DFT results

PET-OMat-S (machine-learned potential) predicts that tetragonal Os2Mg2P (P4/mbm) has a volume of 16.4 Å³/atom.
TPSS predicts that tetragonal InPtCa2 (P4/mmm) has a volume of 24.4 Å³/atom.